Calculated properties

crystal  symmetry  system  theory  calculated highest occupied to lowest unoccupied eigenvalue gap [eV]
rhombohedral Al$_{4}$AsSb$_{3}$  R3m, no. 160  substitutional tin on the antimony site (site 3 of 3), biaxial ε$_{∥}$ = +3% in (0001) ({111} in cubic indices), 1/12 substitution  PBE  0.000
trigonal Ge$_{7}$Si  P3m1, no. 156  substitutional phosphorus on the silicon site, 1 out of 4  PBE0  0.000
monoclinic Pb$_{3}$S$_{2}$Se  C2/m, no. 12  substitutional bismuth on the lead site (next to 3 S and 3 Se), 16.7% Bi-doped  LDA  0.000
cubic ZnBa$_{2}$TeO$_{6}$  Fm$\bar{3}$m, no. 225  substitutional antimony on the zinc site, 1 out of 4  PBEsol  0.000